Compound & Space group & Case & expt. & Theory & Remark & Result \\
\hline
Ge$_{4}$S$_{2}$SeTe & Pm & - & - & rev-vdW-DF2 & - & shear modulus (Hill average) 18.81 GPa; Young's modulus (Hill average) 46.29 GPa; Poisson's ratio (Hill average) 0.230 \\
(11$\bar{2}$0)-oriented Si$_{2}$CGe surface & P3m1 & 5.2 Å thick layer & - & PET-MAD-S 1.6 (machine-learned potential) & - & surface energy 0.71 J/m² \\
Al$_{4}$Fe$_{2}$Be$_{5}$ & C2/m & substitutional Zn on the Be site (site 3 of 3), 1 out of 15 & - & rSCAN & doubtful: it includes the strain energy of another functional's geometry & substitution energy 0.79 eV \\
GST124 (GeSb$_{2}$Te$_{4}$) & R$\bar{3}$m & - & - & r²SCAN & - & density of states within about 0.4 eV of the Fermi level 0.449 states/eV per atom \\
Ag$_{2}$GeS$_{3}$ & Cmc2$_{1}$ & - & formation enthalpy -198 kJ/mol (298 K, EMF) & PBEsol & - & formation energy -0.23 eV per atom \\
GaVC2 & R3m & (11-20) surface, 9.8 Å film & - & MACE-MPA-0 (machine-learned potential) & - & surface energy 1.66 J/m² \\
(0001)-oriented hexagonal sodium bismuthide surface & P6$_{3}$/mmc & 11.2 Å thick layer & - & r²SCAN & - & work function 3.82 eV \\
Ru$_{6}$LaDyB$_{4}$ & P6/mmm & - & - & PBE & - & net magnetic moment 0.42 μB per atom \\
(110)-oriented rock-salt zirconium mononitride surface & Fm$\bar{3}$m & 9.7 Å thick layer & ZrN (Fm-3m): work function 3.9 eV & PBEsol & - & work function 2.82 eV \\
dititanium nitride (Ti$_{2}$N) & I4$_{1}$/amd & (001) face, 4.4 Å thick layer & - & LDA & - & work function 3.57 eV \\
(100)-oriented tetragonal hafnia surface & - & 8.9 Å thick layer & bulk HfO2 (phase not stated): smallest direct gap 5.9 eV & HSE06@PBE & - & calculated smallest direct gap 4.947 eV \\
(11$\bar{2}$0)-oriented AgLi$_{3}$PCl surface & R3m & 14.2 Å thick layer & - & HSE06@PBE & - & calculated band gap 2.31 eV \\
NiPd3SiGe3 & Pm & - & - & PET-OMat-S (machine-learned potential) & - & shear modulus (Hill average) 44.88 GPa; Young's modulus (Hill average) 120.5 GPa; highest zone-centre vibration of the computed cell 356.3 cm⁻¹; energy of mixing from Pd4SiGe3 and Ni4SiGe3 in the P21/m structure 18.50 meV/atom; Poisson's ratio (Hill average) 0.343; longitudinal speed of sound in a polycrystal 4.741 km/s \\
(111)-oriented antifluorite rubidium selenide surface & Fm$\bar{3}$m & 4.6 Å thick layer & - & PBEsol & - & electron affinity 1.32 eV \\
Pb$_{3}$TaScGe & C2 & - & - & PET-OMAD-S (machine-learned potential) & - & highest zone-centre vibration of the computed cell 250.4 cm⁻¹ \\
NaLi2C3 & Imm2 & - & - & r²SCAN & - & static dielectric constant 7.1 \\